- pristine RuAl (110) facet, F atom (bonded to Al and 2 Ru of the surface) of reacted SF4 (split into FS (on Ru), F (on Al) and 2 × F (on Al and Ru)), coverage 1.00 × 10¹⁴ cm⁻²: r²SCAN ΔSCF on r²SCAN+rVV10 geometries (remark: its lab check passed, but had no case like this; other products may be lower) core-level F 1s binding energy (from the Fermi level, calibrated to one measured line) 684.22 eV
- amorphous Al2O3 with 7.2 OH/nm², reaction O-H* + Ru(tmm)(CO)3 → O-Ru(CO)3(tmm·H)* (Ru(tmm)(CO)3 = tricarbonyl(trimethylenemethane)ruthenium) at a full inhibitor layer of aniline (bound by aniline + OH* → C6H6N* + H2O; 4.5 per nm²), 1.11 nm² surface unit cell, gas-phase pressure of 10 Pa: transition-state theory on r²SCAN+rVV10 (remark: not checked against measurements; from a constrained structure, not a true saddle; one patch of a glass that a learned potential made; the slab has a lower form; with estimated vibrations) log10 of the prefactor of the reaction from the adsorbed state in s⁻¹ (250 °C) 12.0, log10 of the rate constant of the reaction from the adsorbed state in s⁻¹ (250 °C) -68.5
- reaction Mo((CH3)3CN)* → Mo(CH3C(CH2)(CH3)N)* + H* on Si-terminated tetragonal MoSi2(112): harmonic transition-state theory on optB88-vdW//rev-vdW-DF2 (remark: the same calculation in rev-vdW-DF2 missed its lab check on barriers; the barrier may be too low, as DFT didn't follow the whole path) log10 of the forward rate constant in s⁻¹ (200 °C) 2.1, log10 of the forward rate constant in s⁻¹ (300 °C) 3.9, log10 of the forward rate constant in s⁻¹ (400 °C) 5.2, log10 of the backward rate constant in s⁻¹ (300 °C, per site at unit coverages) 2.8
- coincidence interface of tetragonal WSi2(110) with Ti-terminated TiN(111), near-coincidence 4:9 cell, rotated through 0.2°, TiN layer under 1.2% and 0.4% in-plane strain: r2SCAN (remark: not checked against measurements; an idealized interface) work of cleaving inside the WSi2, leaving its interfacial layer attached 4.30 J/m²
- one Ca atom on free-standing monolayer 1H-MoS2 with O in place of one S of the upper face: r²SCAN+rVV10 (remark: this method missed its lab check; may not be converged) binding energy (at its deepest site, against the free atom, positive if bound) 2.66 eV, energy relative to the free atom (at the transition state for passing through) 3.81 eV, energy relative to bulk Ca (at its deepest site) -0.43 eV, energy relative to bulk Ca (at the transition state for passing through) 6.05 eV, energy relative to an adatom on the pristine sheet (at its deepest site) -0.90 eV, energy relative to an adatom on the pristine sheet (at the transition state for passing through) 5.58 eV
- the aqueous cleavage of the Si-O bond of Si(NH2)3-OSiH3 (a cluster model of silicon oxynitride) by water, 3 further explicit waters, in pure water, associative path: ωB97M-V/SMD//B3LYP-D4 (remark: this method missed its lab check; in ωB97M-V/SMD it lies below a neighboring minimum, so is no barrier from that side) Gibbs energy of the second transition state relative to the separated reactants (2 H transfers, 25 °C) 68.8 kJ/mol
- thermal ALD of Mo on Mo(110) from Mo(CO)6, then HCOOH, doses: 10 Pa for 2 s then 100 Pa for 10 s, with 5 s purges: a mean-field microkinetic model on r²SCAN+rVV10//rev-vdW-DF2 (worse than guessing on published processes) (remark: this model missed its lab check; the model has no sink for the precursor's carbon, so any that stays limits growth; saturation is unsure, as dense layers rebuild the surface; unlimited, CVD-like growth from an endless supply of gas, with solid MoC favoured) net Mo growth per cycle (300 °C) 2300 atoms/nm²
- Ga–I pair (neutral atoms, isolated), in the lowest electronic state located: scalar-relativistic r²SCAN highest occupied orbital energy (0.7 Å apart) -2.33 eV, highest occupied orbital energy (0.8 Å apart) -2.37 eV, highest occupied orbital energy (0.9 Å apart) -2.69 eV, highest occupied orbital energy (1 Å apart) -3.05 eV, highest occupied orbital energy (1.1 Å apart) -3.36 eV, highest occupied orbital energy (1.2 Å apart) -3.63 eV
- surface reaction CH3N(CH3)CHC(CH3)(O)O_ads → CH3N(CH)CH3_ads + CH3C(O)O_ads over Cu(111): r²SCAN+rVV10//rev-vdW-DF2 (remark: the same calculation in rev-vdW-DF2 missed its lab check) activation barrier from the adsorbed reactant 0.61 eV
- a layer of atomic H on the Al/Ni-terminated NiAl(110) surface, 10.0 H atoms/nm²: r²SCAN+rVV10 on rescaled rev-vdW-DF2 geometries (remark: the same calculation in rev-vdW-DF2 missed its lab check on pure metals) mean adsorption energy per H atom (H taken from gaseous ½ H2, negative if exothermic) -0.36 eV
- single N-for-O substitution in an amorphous oxide with cation composition In:Ga:Zn = 1:1:2, O site with Zn–O = 1.97 Å and In–O = 2.12, 2.17, 2.30 Å before defect formation: HISS (remark: a learned potential made the glass; not checked against measurements, and a related check on crystals missed; a single hole may be bound too weakly; one site in one model) transition level below conduction band (+1/0) 1.32 eV, transition level below conduction band (0/-1) 1.46 eV, transition level above valence band (+1/0) 2.05 eV, transition level above valence band (0/-1) 1.91 eV
- reaction of Ir(CH2CHCH2)(CO)3 with CH3OH to form Ir(CH3O)(CO)3 and CH3CHCH2 in the gas phase: ωB97X-D3(BJ) Ir-C distance (reacting bond in the first reactant) 2.13 Å, Ir-C Mayer bond order (reacting bond in the first reactant) 1.79, Hirshfeld charge on the Ir in the first reactant 0.07 e, H-O distance (reacting bond in the second reactant) 0.96 Å, H-O Mayer bond order (reacting bond in the second reactant) 0.98
- COH(ads) → CO(ads) + H(ads) on CoAl(110) with mixed Al/Co termination: rev-vdW-DF2 (remark: not checked against measurements) reaction energy (each species adsorbed separately) -1.27 eV
- the Zr adatom on Al/Zr-terminated L12 Zr3Al(100), top atoms shifted to the lowest form found in the cut's own cell: PBEsol + transition-state theory with r²SCAN vibrations (remark: the same calculation in r2SCAN missed its lab check on pure metals' adatoms; its lowest form is Zr on Al's site plus Al adatom) log10 of the defect's own diffusion coefficient in cm²/s at 300 °C -11.6, log10 of the surface mass-transport diffusivity δD in cm³/s at 100 °C (stoichiometric crystal) -41.9, log10 of the surface mass-transport diffusivity δD in cm³/s at 300 °C (stoichiometric crystal) -30.5, log10 of the surface mass-transport diffusivity δD in cm³/s at 400 °C (stoichiometric crystal) -27.3
- AlN(0001) with 3/4 ML NH2 and 1/4 ML NH3 on the top-layer Al atoms, reaction N-H* + MoCl5 → N-MoCl4* + HCl, 1.00 nm² surface unit cell, gas-phase pressure of 10 Pa: transition-state theory on rev-vdW-DF2//r²SCAN+rVV10 (remark: this method missed its lab check on sticking probabilities; a lower path may exist; a proton moves first, over the path's highest saddle; includes a surface proton's move; other bonds change too; the polar slab has an unscreened field) log10 of the net rate per site in s⁻¹, ignoring competing reactions (150 °C) -0.3, log10 of the net rate per site in s⁻¹, ignoring competing reactions (250 °C) -0.5, log10 of the net rate per site in s⁻¹, ignoring competing reactions (350 °C) -0.6, log10 of the net rate per site in s⁻¹, ignoring competing reactions (450 °C) -0.6
- single N-for-O substitution in an amorphous oxide with cation composition In:Ga:Zn = 3:1:1, defect charge -1, nitride anion with one Zn–N bond of 1.98 Å and three In–N bonds of 2.09, 2.12 and 2.14 Å: r2SCAN (remark: a learned potential made the glass) highest harmonic wavenumber of the defect's atoms, with the host held 637 cm-1, Bader charge of that N -1.52 e